- C15 TiCo2 (space group Fd-3m), +2% biaxial strain in the (110) plane: MEAM (force field) lowest optical phonon at the zone centre (negative if imaginary) 87.86 cm⁻¹
- GeIrPdSi (space group #31): PET-OMat-S (machine-learned potential) volume 15.5 Å³/atom
- LiOsPbV (space group #216): MS-PBEl volume 15.5 Å³/atom
- Fe2NiW (space group #123): optB88-vdW density of states within about 0.2 eV of the Fermi level 0.748 states/eV per atom, mean Fermi velocity 2.784 10⁵ m/s, spin polarisation near the Fermi level -53.33 %, largest spin moment on one atom 1.133 μB
- Ru5V2W (space group #42): r2SCAN+SOC density of states within about 0.2 eV of the Fermi level 0.915 states/eV per atom
- BaGa2Sn2Sr (space group #99): BEEF-vdW volume 32.2 Å³/atom
- NiCu2Zn (space group P4/mmm): DFT-PBEsol (remark: without LO-TO splitting) highest zone-center phonon frequency 262 cm-1
- As4Ga4HgSe (space group #160): hybrid DFT (HSE06) lowest optical phonon at the zone centre (negative if imaginary) 26.91 cm⁻¹